{"formula": "CdMgO2", "sg": "I-42d", "xc": "DD-r2SCANH with spin-orbit coupling", "DD-r²SCANH Eg(min. direct) − Eg(fundamental) [eV]": 0.00}
{"formula": "AlPd6(10-17) surface", "sg": "R-3m", "xc": "r2SCAN+rVV10", "work function Φ [eV]": 5.03}